DFT results

When Ni replacing Pt (Ni_Pt) (site 2 of 3) in Ti4CoPt3Si4 in Pm (1 in 6) is calculated with r²SCAN, the electronic density of states near the Fermi level (within about 0.4 eV) is 0.540 states/eV per atom.

We ran HISS on a (110)-oriented surface of Ga2V2O7 in C2/m (9.7 Å film) and found that its maximum site-projected spin moment is 1.489 μB.